First-principles data

Calculations on the aqueous cleavage of the Si-O bond of Si(CF3)(OH)2-OSiH3 (a cluster model of a low-k film or a silane's monolayer) by OH⁻ (3 further explicit waters, etchant at 1 mol/L, associative path) with ωB97M-V/SMD//B3LYP-D4 (remark: this method missed its lab check) yield a gas-phase electronic contribution to ΔG‡ at 25 °C of 39.4 kJ/mol, a continuum solvation contribution to ΔG‡ at 25 °C of 3.6 kJ/mol, a ΔZPE term of the free-energy barrier ΔG‡ at 25 °C of -3.3 kJ/mol, a thermal enthalpy contribution to ΔG‡ at 25 °C of -5.1 kJ/mol and an activation entropy term −TΔS‡ at 25 °C of 13.5 kJ/mol.
Calculations on As_N–Ca_Ga in wurtzite gallium(III) nitride (space group No. 186) (charge +2, spin 1/2, about C1 symmetry, nucleus: Ga with 3 N at 1.88 to 1.89 Å, 2.79 Å from the atom with the most spin) with r2SCAN on HSE06 geometries yield a nuclear quadrupole coupling constant (NQCC) of gallium-69 of 86.3 MHz and a local spin population from Voronoi analysis of 0.023 electrons.
Calculations on a Ga atom (bonded to 4 O; 3.66 Å from the defect) at interstitial H (charge -1; as a hydroxyl; nearest metals Zn at 2.2 Å, Ga at 2.5 Å, Zn at 2.5 Å, Zn at 2.7 Å and Ga at 3.0 Å) in amorphous gallium zinc oxide with an atomic Ga:Zn ratio of 1:1 with HSE06 on r2SCAN geometries (remark: such values missed their lab check; a learned potential made the glass; metals trap two of the electrons) yield a nuclear quadrupole coupling constant C_Q of ⁷¹Ga of 17.6 MHz.
Calculations on the band of the antisymmetric C-H stretch of CH3 bonded to N (2 modes per cell) at the reacting site after the step SiMe3* → SiMe2* + Me* (earlier: SiMe3(NMe2) dissociates at its bond to NMe2) on pristine Ir(111) (1.0 nm² surface cell) with r2SCAN+rVV10 (remark: such values missed their lab check in r2SCAN+rVV10; the product may have lower forms) yield an intensity-weighted band centre (harmonic) of 3062 cm-1, an anharmonic wavenumber ν̃_anh (Morse approximation) of 2897 cm-1 and a harmonic freq. (deuterated, H → D) of 2270 cm-1.
With RPBE, we obtain for a C monomer on Ni(100) a d_min(adatom–Ni) at the lowest-energy adsorption site of 1.85 Å, a height above the topmost atom of the clean surface at the most stable adsorption site of 0.31 Å, a Bader charge in the ground-state adsorption site of -0.80 e and a magnitude of the Hirshfeld atomic spin population N↑ − N↓ of the adatom at the minimum-energy site of 0.04 Bohr magnetons.
Calculations on polar Pca2₁ HfO₂ with cation-site La and anion-site H fractions of 6.25% and 3.12% respectively (no applied stress, one quasirandom Hf₃₀La₂O₆₂H₂ supercell, single-domain homogeneous reversal by way of the T phase (P4_2/nmc)) with DFT (LDA) (remark: the same calculation in r2SCAN+rVV10 missed its lab check; the tetragonal structure is distorted; real films switch at far lower fields) yield an intrinsic coercive field from the maximum slope of the switching path, forward of 17.4 MV/cm and a backward intrinsic coercive field (maximum-slope estimate from the switching path) of 11.4 MV/cm.
Calculations on La_Hf–Cuᵢ in monoclinic hafnia (net spin moment: 1 μB for charge +1, 0 μB for charge 0) with DFT-r2SCAN (remark: the host also self-traps holes; such energies were too low in their lab check) yield a vertical emission energy for recombination of a valence band hole with the defect in charge state 0 of 0.31 eV and an E_opt (vertical), hole photoionization to the valence band from charge +1 of 3.22 eV.
With RPBE//r2SCAN+rVV10, we obtain for the etch step *NH2 + *NH → *N + NH3(g) (NH3 forming from NH2 and a neighbouring NH; once the site has reacted with 3 HCl) on bare cubic TaN(100), distorted (1.54 nm² supercell) (remark: not checked against measurements; its electronic state is in doubt; other bonds change too; the ideal slab's distortion is peculiar to this cell; the initial surface may have a lower form; the reference surface relaxed to a lower form) a reaction energy with the separated products as the final state of 0.92 eV, a ΔE of reaction to fully separated products, at the best site located of 0.32 eV and a reaction energy excluding product desorption of -0.31 eV.
With rev-vdW-DF2, we obtain for the band of the antisymmetric Ru-C stretch of CH bonded to two C and Ru (2 modes per cell) at the reacting site after the step RuCp2 → Ru(C5H5)* + C5H5* on pristine Cu(111) (0.9 nm² surface cell) (remark: not checked against measurements; the product may have lower forms) an integrated IR absorption intensity per cell, polarised along the surface normal of 0.1 km/mol.
Calculations on Zn_Ga–Hᵢ in CuAu-type In₀.₅Ga₀.₅As (alloy with ordered site occupancies, energetically preferred defect structure taken separately for each charge) with DD-r2SCAN (remark: not checked against measurements) yield a P_min (q = 0), lowest principal value of the elastic dipole tensor Pij (P > 0 for expansion) of 3.4 eV, a second-largest principal component of the elastic dipole tensor for charge state 0 (positive if the defect expands the lattice) of 3.5 eV and a maximum eigenvalue of the elastic dipole tensor Pij for q = 0 (positive = expansive) of 6.6 eV.
Calculations on the gas-phase dissociation GaMe(NMe2)⁺ → GaMe + NMe2⁺ (rearranged) with ωB97M-V//ωB97X-D3(BJ) (remark: not checked against measurements) yield a dissociation energy D_0 of 1.14 eV.
With r2SCAN on r2SCAN+rVV10 geometries, we obtain for a surface Ga atom (bonded to H and 3 O; 0.2 Å above the adsorbate-free surface's top heavy atom) beside reacted SiH3(NiPr2) (split into C6H16NSi (on Ga and O) and H (on Ga)) on adsorbate-free β-Ga₂O₃(010) (adsorbate coverage of 0.73 per nm²) (remark: the surface is metastable, as it has a lower form; other products may be lower) a Bader atomic charge q(Ga) in the electronic ground state of 1.60 e and a Bader charge on core-ionised Ga, counting the hole's positive charge of 1.97 e.
With CCSD(T)//ωB97X-D3(BJ), we obtain for the gas-phase ion-pair formation e⁻ + HfH(NMe2) → HfH⁻ + NMe2⁺ (rearranged) + e⁻ (remark: not checked against measurements; the spin-orbit correction may lower a closed shell slightly too much) a thermochemical threshold Eth(0 K) of 9.60 eV.
Calculations on a C atom (in C8H23N2Si; bonded to 2 H, N and C; one of 4 alike) of reacted SiH2(NEt2)2 (turned into C8H23N2Si (with H from the slab, on Ga and O)) on amorphous InGaZnO4 with 6.9 OH per nm² (coverage 0.43 per nm²) with r2SCAN on r2SCAN+rVV10 geometries (remark: one small patch, and a learned potential made the glass; the surface is metastable, as it has a lower form; other products may be lower) yield a Bader atomic charge q(C) in the electronic ground state of 0.30 e, a Bader charge on core-ionised C, counting the hole's positive charge of -0.77 e, a number of electrons gained by the adsorbate on core-hole formation from Bader analysis, which overestimates the charge transfer of 0.10 and an initial-state ΔBE(C 1s) range across like atoms (max − min) of 0.16 eV.
With rev-vdW-DF2, we obtain for gaseous In2(C5H9O2)2(C4H9)4 (C5H9O2 has SMILES [O-]CC1CCCO1, C4H9 has SMILES [CH2-]C(C)C) (from the crystal with space group P-1, 1 formula unit per primitive cell, hypothetical packing copied from the Al analogue) a dipole moment magnitude of 0.00 D, a lowest harmonic frequency of 21 cm-1, a ⟨In–O⟩ of 2.376 Å and a ⟨In–C⟩ of 2.184 Å.
Calculations on vacancy-mediated migration of Si in tetragonal Nb₄N₃ (space group No. 139) (Nb-site substitutional–vacancy pair, vacancy also on the Nb site) with RPBE on r2SCAN geometries (remark: not checked against measurements; activation energies built on it missed their lab check) yield a migration barrier within the (001) plane of 3.72 eV, an upper limit on the migration energy for diffusion in all three dimensions of 3.85 eV and a peak energy of the highest impurity–vacancy exchange step, measured from the most strongly bound impurity–vacancy pair of 2.17 eV.
Calculations on the reaction Ru(tmm)(CO)3* → Ru(CH2C(CH)CH2)(CO)3* + H* on Ru(10-15) precovered with 2.4 tmm per nm² (1.69 nm² cell, tmm: trimethylenemethane) with r2SCAN+rVV10//rev-vdW-DF2 (remark: the same calculation in rev-vdW-DF2 missed its lab check on clean surfaces' barriers; the barrier may be far too high, as the path may not begin at the reactant's lowest pose) yield an apparent activation barrier, referenced to the gas-phase reactant of -3.10 eV and a ΔΔE_TS (covered − clean, each vs. gas phase) of 1.59 eV.
With r2SCAN+rVV10, we obtain for one He atom on free-standing monolayer 1H-MoS2 with a vacancy of one Mo and three of its S neighbours (cut from the upper face) (permeation TS) (remark: the defect has reconstructed, with an atom moved to another site) a widening of the pore, nearest-Mo in-plane shift away from the guest, averaged of 0.03 Å, a maximum displacement magnitude u_max among sheet atoms of 0.61 Å, a sheet distortion energy ΔE_dist of 0.79 eV and a total spin magnetic moment of 0.00 Bohr magnetons.
With HSE06-D3(BJ)//r2SCAN+rVV10, we obtain for the etch step Br2(g) → Br (on 1 Al) + Br (on 1 O), with the surface's O-Al formed (Br2 breaking its Br-Br bond) on bare α-Al2O3(0001) (1.37 nm² cell) (remark: not checked against measurements) a reactant adsorption energy (negative if bound) of -0.74 eV and a ΔE_rxn from isolated reactants to product of -0.70 eV.
With HSE06 on r2SCAN+rVV10 geometries, we obtain for the 180° DW on (010) in o-Hf₀.₉₁₁Si₀.₀₈₉O₂ (Pca21) (tetragonal order parameter reversed, polar layers in phase, local symmetry Pbca, one randomly generated arrangement with 168 sites) (remark: not checked against measurements) an EDW of 40 mJ/m².
Calculations on the transition state of the gas-phase ligand exchange PtH(CH3)2Cp + BH3 → PtH2(CH3)Cp + BH2CH3 (singlet PES) with ωB97X-D3(BJ) yield a modulus of the imaginary frequency ω‡ of 213 cm-1, a H–B bond length (additional bond between the reactants) of 1.64 Å, a Mayer bond order of the extra hydrogen–boron bond connecting the two reactant fragments of 0.18 and a sum of Hirshfeld charges on the atoms of the first reactant of 0.17 e.
With DFT-r2SCAN, we obtain for the point defect W_Si in orthorhombic titanium monosilicide (space group No. 62) (element-rich limits at μi = μi(pure element) or where a vacancy formation energy reaches zero, other compounds neglected) (remark: not checked against measurements) a W impurity formation energy in the Ti-rich limit, referenced to bulk W of 1.73 eV and a W impurity formation energy in the Si-rich limit, referenced to bulk W of 3.34 eV.
Calculations on a Ga atom (bonded to 4 O; 3.72 Å from the defect) at an O vacancy holding one H (charge +1; as H on metal; the missing O was bonded to 3 In and 1 Ga; nearest metals Ga at 1.8 Å, In at 2.2 Å, In at 2.3 Å, In at 2.8 Å and Ga at 3.4 Å) in amorphous indium gallium oxide with an atomic In:Ga ratio of 3:1 with DFT-r2SCAN (remark: such values missed their lab check; a learned potential made the glass; the sign means little, as η is near 1) yield a nuclear quadrupole coupling constant C_Q of ⁷¹Ga of -19.3 MHz and an electric field gradient asymmetry parameter of 1.
Calculations on a ferroelectric Pca2_1 Hf₀.₅Zr₀.₅O₂(001) film sandwiched between Ta-terminated TaN(111) electrodes under short-circuit conditions (8 cation planes thick, ordered alloy, rock-salt TaN strained to fit the film, abrupt single-domain model, polarization counted from cubic fluorite, with 1/2 N added for each outermost cation at its top interface) with LDA on r2SCAN+rVV10 geometries (remark: not checked against measurements; an electrode reconstructed) yield a difference in electron barrier height averaged over both contacts (upward minus downward polarisation) of -0.40 eV and an areal energy difference ΔE/A (polarised up minus polarised down) of 0.49 J/m².